Relaxed structures from a DFT study of randomly placed Zr atoms on Al sites in Al (Fm-3m); 2.9 per 100 lattice sites

They can include metastable forms, forms that only their symmetry keeps from distorting, and reference structures, such as a clean host or a free molecule. Many lattices were held, and may come from another functional. Learned potentials proposed many of the starting structures, and made any amorphous part.

A periodic cell (202 Al and 6 Zr atoms), relaxed in PBEsol with the lattice free:
208
Lattice="4.0448 -10.0653 10.0618 4.0375 -8.079 -12.098 14.136 6.0432 0.0124" pbc="T T T"
Al 10.085 -4.026 -10.068
Al 14.105 -4.044 -10.067
Al 18.156 -4 -10.088
Al 16.112 -2.01 -10.086
Al 5.999 -8.033 -10.044
Al 12.092 -6.061 -10.035
Al 8.049 -5.99 -10.034
Al 10.108 -10.097 -8.073
Al 4.014 -8.07 -8.08
Al 8.067 -8.076 -8.06
Al 12.11 -8.08 -8.07
Al 14.132 -2.024 -8.073
Al 16.149 -0.008 -8.063
Al 6.036 -10.098 -8.023
Al 10.065 -6.057 -8.031
Al 14.129 -6.061 -8.037
Al 18.184 -6.064 -8.021
Al 6.063 -6.045 -8.042
Al 12.111 -4.054 -8.042
Al 8.069 -4.018 -8.044
Al 16.144 -4.037 -8.043
Al 10.101 -12.087 -6.059
Al 12.129 -10.076 -6.066
Al 4.06 -6.076 -6.072
Al 16.146 -2.067 -6.058
Al 14.113 -0.019 -6.06
Al 6.08 -12.109 -6.041
Al 8.078 -10.093 -6.036
Al 6.069 -8.074 -6.037
Al 10.088 -8.092 -6.045
Al 14.142 -8.068 -6.043
Al 18.175 -8.07 -6.045
Al 12.109 -6.077 -6.044
Al 16.157 -6.072 -6.018
Al 8.082 -6.043 -6.024
Al 14.141 -4.065 -6.034
Al 18.155 -4.063 -6.026
Al 6.067 -4.036 -6.026
Al 10.098 -4.04 -6.04
Al 8.077 -2.017 -6.038
Al 12.108 -2.029 -6.041
Al 10.087 -14.086 -4.055
Al 4.053 -8.107 -4.051
Al 12.111 -0.01 -4.051
Al 8.083 -12.098 -4.031
Al 12.118 -12.075 -4.042
Al 16.152 -12.096 -4.032
Al 6.068 -10.091 -4.032
Al 10.105 -10.081 -4.032
Al 14.138 -10.076 -4.044
Al 18.167 -10.077 -4.049
Al 8.093 -8.068 -4.014
Al 12.123 -8.072 -4.042
Al 16.153 -8.08 -4.024
Al 20.194 -8.072 -4.042
Al 6.074 -6.06 -4.018
Al 10.11 -6.06 -4.028
Al 14.135 -6.07 -4.011
Al 18.172 -6.078 -4.022
Al 16.152 -4.061 -4.014
Al 4.052 -4.036 -4.023
Al 8.101 -4.033 -4.013
Al 12.125 -4.049 -4.036
Al 6.088 -2.016 -4.027
Al 10.093 -2.027 -4.032
Al 14.116 -2.049 -4.036
Al 8.086 -0.014 -4.036
Zr 16.156 -0.05 -4.039
Al 14.147 2.021 -4.042
Al 12.122 2.002 -2.06
Al 10.015 -16.072 -2.025
Al 8.066 -14.098 -2.034
Al 12.109 -14.113 -2.034
Al 16.152 -14.103 -2.007
Al 6.06 -12.086 -2.032
Al 10.108 -12.086 -2.026
Al 14.136 -12.083 -2.039
Al 18.154 -12.081 -2.024
Al 22.166 -12.096 -2.031
Al 8.085 -10.09 -2.016
Al 12.118 -10.071 -2.034
Al 16.147 -10.079 -2.022
Al 20.18 -10.066 -2.039
Al 6.065 -8.079 -2.021
Al 10.109 -8.066 -2.022
Al 14.139 -8.071 -2.025
Al 18.17 -8.066 -2.024
Al 4.054 -6.1 -2.022
Al 8.094 -6.055 -2.005
Al 16.152 -6.07 -2.005
Al 12.125 -6.048 -2.019
Al 2.031 -4.059 -2.018
Al 6.097 -4.066 -2.008
Al 18.167 -4.055 -2.021
Al 10.125 -4.046 -2.018
Al 14.141 -4.047 -2.018
Al 16.15 -2.057 -1.991
Zr 4.068 -2.024 -1.965
Al 8.112 -2.027 -2.001
Al 12.132 -2.018 -2.038
Al 6.082 0.042 -1.994
Al 10.132 -0.014 -2.034
Al 14.139 -0.004 -2.003
Al 14.11 4.035 -2.02
Al 8.044 -16.106 -0.033
Al 10.093 -14.079 -0.011
Al 8.08 -12.081 -0.024
Al 12.123 -12.082 -0.017
Al 16.142 -12.09 -0.004
Al 6.061 -10.077 -0.017
Al 10.107 -10.079 -0.013
Al 14.138 -10.075 -0.018
Al 18.162 -10.064 -0.022
Al 4.034 -8.098 -0.005
Al 8.079 -8.074 0
Al 12.12 -8.056 -0.022
Al 16.156 -8.066 -0.001
Al 20.196 -8.051 -0.017
Al 6.066 -6.076 -0.001
Al 10.099 -6.059 -0.004
Al 14.136 -6.052 0.001
Al 18.171 -6.054 0.01
Al 4.049 -4.143 -0.005
Al 16.156 -4.053 0.009
Al 8.106 -4.033 0.004
Al 12.143 -4.044 -0.018
Al 1.937 -2.014 -0.01
Al 6.13 -1.995 0.027
Al 10.155 -2.02 -0.013
Al 14.15 -2.027 0.011
Al 8.113 -0.002 0.014
Al 12.155 -0.01 -0.025
Al 16.176 -0.045 0.035
Zr 3.984 0.131 0.032
Al 10.115 2.025 -0.003
Al 14.148 2.014 -0.036
Al 6.088 2.054 0.02
Al 12.096 4.043 -0.031
Al 8.083 -14.11 1.986
Al 6.074 -12.091 1.99
Al 10.098 -12.099 2.006
Al 14.138 -12.088 2.007
Al 8.087 -10.084 1.995
Al 12.118 -10.079 1.989
Al 16.155 -10.079 2.003
Al 6.068 -8.083 2.007
Al 10.098 -8.063 1.993
Al 14.137 -8.069 1.986
Al 18.185 -8.071 2.003
Al 4.057 -6.092 2.038
Al 12.12 -6.06 1.993
Al 16.169 -6.061 2.022
Al 8.079 -6.049 2.001
Al 1.985 -4.093 2.026
Al 18.18 -4.055 2.023
Al 6.098 -4.048 2.006
Al 10.115 -4.041 2.01
Al 14.141 -4.05 2.012
Zr 3.999 -2.074 1.995
Al 8.118 -1.996 2.014
Al 12.134 -2.036 1.996
Al 16.167 -2.049 2.038
Al 6.065 0.022 2.031
Al 10.106 0.001 2.028
Al 14.165 -0.029 2.029
Zr 12.146 2.02 2.009
Al 6.09 -14.092 4.01
Al 8.09 -12.089 4.018
Al 6.084 -10.08 4.012
Al 10.1 -10.072 4.009
Al 14.124 -10.073 4.008
Al 4.048 -8.094 4.041
Al 8.082 -8.053 4.006
Al 12.105 -8.069 4.004
Al 16.166 -8.073 4.003
Al 6.072 -6.053 4.015
Al 10.106 -6.056 4.006
Al 14.133 -6.05 3.997
Al 18.187 -6.053 4.036
Al 4.049 -4.061 4.044
Al 8.095 -4.017 4.017
Al 12.124 -4.038 4.021
Al 16.157 -4.047 4.035
Al 10.123 -2.013 4.024
Al 14.145 -2.02 4.017
Al 12.131 -0.016 4.048
Al 16.174 -0.021 4.042
Al 6.068 -12.061 6.042
Al 8.088 -10.047 6.034
Al 6.058 -8.041 6.026
Al 10.082 -8.045 6.02
Al 14.152 -8.045 5.977
Al 16.159 -6.053 6.019
Al 8.083 -6.012 6.024
Al 12.121 -6.008 5.999
Al 14.13 -4.011 6.039
Al 12.122 -2.007 6.046
Al 16.15 -2.008 6.034
Al 4.039 -6.048 6.052
Al 10.101 -4.013 6.053
Al 18.175 -4.023 6.051
Al 6.009 -10.037 8.044
Al 4.012 -8.046 8.043
Al 8.048 -7.986 8.027
Zr 12.164 -8.019 8.028
Al 10.089 -6.005 8.045
Al 14.175 -6.007 8.028
Al 16.14 -4.014 8.042

A periodic cell (202 Al and 6 Zr atoms), relaxed in PBEsol with the lattice free:
208
Lattice="4.0557 -8.0807 -12.1122 -12.0568 4.0546 -8.0474 8.037 12.1054 -4.0518" pbc="T T T"
Al -1.999 4.045 -22.187
Al 0.011 6.088 -22.196
Al -6 -1.991 -20.158
Al -4.004 0.033 -20.19
Al -1.987 2.04 -20.176
Al -3.98 4.056 -20.161
Al 0.04 4.052 -20.169
Al 6.037 6.047 -20.174
Al -1.97 6.064 -20.182
Al 2.033 6.08 -20.182
Al 0.034 8.091 -20.18
Al -6.002 -4.012 -18.16
Al -3.979 -1.995 -18.186
Al -5.995 0.024 -18.158
Al -1.978 0.022 -18.168
Al 2.052 0.021 -18.154
Al -3.986 2.037 -18.166
Al 6.043 4.029 -18.155
Al -1.973 4.064 -18.153
Al 4.041 6.049 -18.163
Al -3.99 6.065 -18.152
Al 0.024 6.073 -18.159
Al -1.982 8.081 -18.175
Al 2.05 8.07 -18.181
Al 0.041 10.087 -18.16
Al -1.988 12.099 -18.16
Al -7.997 -1.997 -18.129
Al 0.043 2.031 -18.146
Al 4.058 2.014 -18.147
Al 2.037 4.04 -18.141
Al -3.984 -4.049 -16.151
Al -5.981 -2.015 -16.155
Al -1.982 2.034 -16.159
Al 6.052 2.007 -16.153
Al 8.05 4.031 -16.151
Al 2.024 6.025 -16.164
Al 4.057 8.046 -16.164
Al 0.013 8.092 -16.161
Al 2.052 10.087 -16.15
Al 0.017 -4.049 -16.124
Al -1.979 -2.011 -16.146
Al 2.04 -2.025 -16.145
Al -8.009 0.004 -16.13
Al -3.989 0.006 -16.148
Al 0.042 0.002 -16.138
Al 4.048 -0.005 -16.128
Al -5.996 2.028 -16.147
Al 2.045 2.002 -16.123
Al 0.02 4.032 -16.127
Al 4.035 4.018 -16.134
Al -3.984 4.069 -16.139
Al 6.059 6.037 -16.135
Al -5.985 6.076 -16.114
Al -1.986 6.074 -16.143
Al -4.01 8.095 -16.146
Al -1.993 10.1 -16.145
Al -3.985 -2.058 -14.156
Al -6.029 0.005 -14.151
Al -1.926 -0.003 -14.177
Al -3.986 2.065 -14.166
Al -2.014 8.1 -14.151
Al -2.031 12.174 -14.153
Al 0.017 -6.061 -14.1
Al -1.982 -4.054 -14.1
Al 2.049 -4.056 -14.118
Al 0.049 -2.034 -14.12
Al 4.052 -2.026 -14.12
Al 8.035 -2.025 -14.148
Al 2.063 -0.027 -14.119
Al 6.064 -0.003 -14.125
Al -8.023 2.025 -14.118
Al 0.049 2.003 -14.131
Al 4.056 1.994 -14.122
Al 8.065 2.01 -14.142
Al -1.993 4.043 -14.13
Al 2.025 4.025 -14.121
Al 6.056 4.018 -14.126
Al 10.071 4.031 -14.143
Al -5.977 4.076 -14.114
Al -0.022 6.045 -14.109
Al 4.071 6.008 -14.125
Al -3.986 6.098 -14.112
Al 8.081 6.057 -14.132
Zr 2.054 8.016 -14.116
Al -6.021 8.097 -14.107
Al 6.065 8.066 -14.139
Al -4.066 10.126 -14.146
Al 0.04 10.114 -14.137
Zr -3.949 0.012 -12.189
Al 4.035 -8.063 -12.104
Al 2.043 -6.059 -12.086
Al 0.047 -4.039 -12.104
Al 4.052 -4.034 -12.093
Al -1.953 -2.053 -12.1
Al 2.058 -2.023 -12.101
Al 6.058 -2.015 -12.125
Al -8.031 0.015 -12.096
Al 0.044 -0.019 -12.119
Al 4.065 -0.009 -12.102
Al -10.056 2.028 -12.114
Al -6.017 2.041 -12.138
Al -1.947 2.028 -12.141
Al 2.047 1.989 -12.114
Al 6.067 2.016 -12.112
Al -4.009 4.049 -12.102
Al 0.025 4.016 -12.111
Al 4.031 4.015 -12.11
Al 8.068 4.019 -12.127
Al -8.017 4.058 -12.101
Al -2.007 6.041 -12.101
Al 2.038 6.019 -12.068
Al 6.067 6.044 -12.109
Al 10.084 6.046 -12.127
Al -6.016 6.097 -12.09
Al 4.079 8.042 -12.086
Al -4.047 8.094 -12.093
Al 0 8.081 -12.116
Al 8.077 8.062 -12.132
Al -6.06 10.1 -12.091
Al 2.078 10.061 -12.086
Zr -2.04 10.192 -12.14
Al 0.026 12.125 -12.124
Al -4.091 12.169 -12.088
Al -2.039 14.16 -12.11
Al 2.044 -4.036 -10.089
Al -3.974 -2.007 -10.096
Al 0.041 -2.015 -10.102
Al 4.041 -2.019 -10.086
Al -5.978 0.024 -10.12
Al -1.977 0.005 -10.089
Al 2.043 0 -10.08
Al 6.059 -0.007 -10.095
Al -3.995 2.008 -10.108
Al 0.039 1.99 -10.124
Al 4.057 2.009 -10.084
Al -8.041 2.054 -10.107
Al -1.982 4.011 -10.099
Al 2.025 4.001 -10.086
Al 6.044 4.036 -10.095
Al -10.047 4.069 -10.071
Al -6 4.056 -10.093
Al 0.036 6.029 -10.078
Al 4.029 6.041 -10.069
Al 8.066 6.039 -10.116
Al -8.037 6.08 -10.072
Al -4.044 6.068 -10.054
Al -6.069 8.114 -10.093
Al 2.035 8.058 -10.07
Al 6.054 8.053 -10.098
Al -4.053 10.129 -10.062
Al 0.045 10.111 -10.096
Al 4.034 10.066 -10.087
Al 2.007 12.089 -10.056
Al -2.028 12.183 -10.072
Al -0.033 14.155 -10.081
Zr -1.986 8.059 -10.027
Al -1.975 -2.034 -8.083
Al 2.029 -2.031 -8.062
Al 0.031 -0.025 -8.092
Al 4.058 -0.004 -8.056
Al -2.011 1.98 -8.132
Al 2.038 2.004 -8.069
Al 0.003 4.029 -8.092
Al 4.036 4.018 -8.068
Al -8.044 4.079 -8.071
Al -3.998 4.071 -8.06
Al 6.031 6.049 -8.082
Al -6.044 6.108 -8.068
Al 4.033 8.072 -8.064
Al 8.042 8.053 -8.11
Al 2.025 10.094 -8.057
Al 6.033 10.074 -8.091
Al -0.01 12.133 -8.06
Al 4 12.117 -8.059
Al -3.984 -0.037 -8.041
Zr -6.007 2.03 -8.027
Al -1.984 6.035 -8.047
Al 2.014 6.054 -8.044
Al -4.049 8.102 -8.04
Al 0.05 8.092 -8.026
Al -2 10.137 -8.03
Al 0.016 -2.053 -6.06
Al 2.03 -0.011 -6.055
Zr -0.049 2.007 -6.055
Al 4.054 2.016 -6.053
Al 2.004 4.039 -6.06
Al 4.007 6.052 -6.053
Al 6.002 8.075 -6.064
Al 4.014 10.103 -6.063
Al 8.013 10.104 -6.07
Al 6.024 12.113 -6.051
Al -2.024 -0.06 -6.043
Al -4.006 2.023 -5.98
Al -6.035 4.074 -6.019
Al -2.027 4.076 -6.048
Al -4.024 6.081 -6.034
Al -0.006 6.084 -6.037
Al 2.017 8.091 -6.033
Al 3.987 4.027 -4.063
Al 5.996 10.096 -4.052
Al -0.003 -0.02 -4.02
Al -2.03 2.015 -3.976
Al 2.022 2.003 -4.028
Al -0.015 4.039 -4.018
Al 1.979 6.056 -4.034
Al 3.996 8.068 -4.034
Al -0.003 2.026 -1.986
Al 1.986 4.028 -2.029

A periodic cell (202 Al and 6 Zr atoms), relaxed in PBEsol with the lattice free:
208
Lattice="-0.0157 8.0543 12.1502 -0.0256 -12.0732 8.0945 16.083 0.014 -0.0302" pbc="T T T"
Al 16.054 -1.987 1.909
Zr 4.099 -1.996 1.954
Al 8.023 -2 1.989
Al 12.052 -1.994 1.969
Al 2.002 0.017 2.014
Al 10.055 0.004 2.007
Al 14.058 0.035 1.975
Al 6.063 0.059 2.002
Al 6.028 -6.027 4.033
Al 16.066 -4.106 4.006
Al 4.017 -4.021 4.046
Al 8.04 -4.015 4.031
Al 12.016 -4.019 4.031
Al 10.04 -2 4.035
Zr 14.107 -2.035 4.013
Al 8.043 0.006 4.034
Al 12.053 0.018 4.028
Al 16.035 0.095 4.026
Al 6.039 2.02 4.036
Al 10.036 2.022 4.032
Al 14.04 2.06 4.031
Al 14.026 -6.033 4.06
Zr 1.884 -2.012 4.094
Al 6.058 -2.003 4.057
Al 4.024 0.003 4.058
Al 2.015 2.039 4.062
Al 16.057 -6.063 6.023
Al 4.008 -6.033 6.041
Al 8.02 -6.024 6.049
Al 10.039 0.008 6.047
Al 12.042 2.021 6.044
Al 16.063 2.041 6.045
Al 2.008 -8.055 6.082
Al 14.054 -8.064 6.074
Al 6.034 -8.048 6.055
Al 10.017 -8.028 6.067
Al 12.035 -6.038 6.055
Al 1.988 -4.057 6.089
Al 6.009 -4.003 6.077
Al 10.033 -4.014 6.053
Al 14.044 -4.036 6.099
Al 3.999 -2.018 6.1
Al 8.036 -2.005 6.071
Al 12.043 -2.005 6.067
Al 16.039 -2.006 6.136
Al 1.989 0.017 6.115
Al 6.015 -0.006 6.061
Al 14.041 0.026 6.061
Al 4.012 2.014 6.063
Al 8.033 2.004 6.051
Al 2.012 4.008 6.104
Al 6.043 4.026 6.057
Al 10.035 4.025 6.061
Al 14.05 2.027 8.041
Al 8.04 -12.052 8.072
Al 4.01 -12.031 8.067
Al 1.997 -10.062 8.13
Al 10.037 -10.054 8.082
Al 6.026 -10.025 8.102
Al 14.044 -10.032 8.102
Al -0.009 -8.049 8.115
Al 4.001 -8.021 8.098
Al 8.027 -8.035 8.084
Al 12.031 -8.035 8.092
Al 1.987 -6.028 8.065
Al 6.017 -6.031 8.066
Al 10.032 -6.015 8.07
Al 14.045 -6.035 8.08
Al 3.988 -4.019 8.101
Al 8.024 -4.022 8.081
Al 12.041 -4.006 8.087
Al 16.062 -4.021 8.099
Al 1.994 -2.019 8.125
Al 6.023 -2.01 8.115
Al 10.031 -1.995 8.076
Al 14.029 -2.003 8.13
Al 4.008 -0.017 8.102
Al 8.021 0.007 8.072
Al 12.038 0.006 8.058
Al 16.051 0.009 8.088
Al 1.993 2 8.107
Al 6.019 2.013 8.07
Al 10.036 2.005 8.076
Al -0.008 4.012 8.104
Al 4.016 4.004 8.09
Al 8.04 4.015 8.091
Al 12.04 4.024 8.071
Al 4.001 -10.03 10.14
Al 8.03 -10.045 10.111
Al 12.035 -10.042 10.115
Al 1.995 -8.024 10.107
Al 6.017 -8.015 10.115
Al 10.025 -8.041 10.093
Al 14.034 -8.007 10.118
Al 4.009 -6.01 10.097
Al 8.03 -6.028 10.097
Al 12.022 -6.014 10.095
Al 16.047 -6.016 10.09
Al 1.988 -4.002 10.121
Al 6.02 -4.029 10.107
Al 10.028 -4.005 10.104
Al 14.032 -4.015 10.128
Al 4.01 -2.004 10.135
Al 8.033 -2 10.099
Al 12.018 -1.991 10.111
Al 16.046 -1.986 10.124
Al 1.997 0.019 10.124
Al 6.02 0.009 10.108
Al 10.015 0.014 10.09
Al 14.038 0.032 10.083
Al 4.017 2.01 10.111
Al 8.025 2.024 10.099
Al 12.031 2.021 10.071
Al 16.058 2.031 10.095
Al 2.005 4.009 10.13
Al 6.032 4.028 10.09
Al 10.039 4.03 10.102
Al 14.046 4.041 10.063
Al -0.012 6.037 10.092
Al 4.028 6.031 10.101
Al 8.054 6.044 10.102
Al 12.029 6.055 10.08
Al -0.028 -10.035 10.152
Al 14.036 6.071 12.046
Al 4.038 -8.033 12.141
Al 8.021 -8.042 12.131
Al 12.009 -8.018 12.133
Al 16.03 -8.027 12.139
Al 6.034 -6.021 12.137
Al 10.019 -6.028 12.118
Al 14.016 -6.012 12.136
Al 4.023 -3.996 12.143
Al 8.03 -4.012 12.124
Al 12.02 -4.007 12.128
Al 16.036 -3.976 12.144
Al 1.984 -1.973 12.133
Al 6.026 -2.006 12.13
Al 10.011 -1.993 12.127
Al 14.022 -1.995 12.123
Al 4.01 0.002 12.142
Al 8.013 0.017 12.12
Al 11.987 0.037 12.084
Al 16.058 0.04 12.119
Al 6.016 2 12.138
Al 10.013 2.037 12.117
Al 14.035 2.061 12.076
Al 4.023 4.002 12.114
Al 8.037 4.034 12.129
Al 12.039 4.054 12.106
Al 16.06 4.069 12.102
Al 2.01 6.047 12.104
Al 6.062 6.05 12.076
Al 10.036 6.052 12.124
Zr 1.989 -6.024 12.168
Al 1.995 2.018 12.157
Al 14.027 -8.024 14.14
Al 12.014 -6.028 14.146
Al 14.032 -4.021 14.144
Al 4.026 -2.013 14.143
Al 11.997 -2.017 14.147
Al 16.043 -1.976 14.139
Al 10.013 0.017 14.147
Zr 13.97 0.068 14.133
Al 11.967 2.074 14.143
Al 1.989 4.033 14.137
Al 14.04 4.028 14.087
Al 4.029 -6.048 14.186
Al 8.02 -6.027 14.162
Al 16.031 -6.036 14.17
Al 1.991 -4.014 14.172
Al 6.023 -4.02 14.154
Al 10.015 -4.015 14.151
Al 8.019 -2.002 14.155
Al 2.011 -0.009 14.153
Al 6.019 -0.005 14.163
Al -0.001 2.005 14.176
Al 3.999 1.994 14.163
Al 8.021 2.022 14.153
Al 6.037 3.986 14.15
Al 10.019 4.051 14.157
Al 1.983 -6.058 16.204
Al 6.025 -6.036 16.173
Al 10.017 -6.028 16.175
Al 14.02 -6.029 16.16
Al 4.039 -4.058 16.183
Al 8.026 -4.013 16.181
Al 12.016 -4.009 16.163
Al 16.035 -4.022 16.158
Zr 2.028 -2.041 16.214
Al 6.026 -2.017 16.183
Al 10.01 -1.986 16.186
Al 14.011 -2.004 16.163
Al 4.044 -0.002 16.188
Al 8.013 0.011 16.188
Al 11.985 0.01 16.2
Al 16.04 -0.007 16.158
Al 1.997 1.98 16.163
Al 9.997 2.019 16.18
Al 1.994 -4.039 18.237
Al 6.024 -4.008 18.191
Al 10.022 -4.002 18.191
Al 14.029 -3.991 18.165
Al 8.025 -1.998 18.217
Al 12.018 -1.987 18.211
Al 16.043 -1.994 18.212
Al 4.025 -2.011 18.251
Al -0.039 -4.018 20.231
Al 12.024 -4.004 20.205
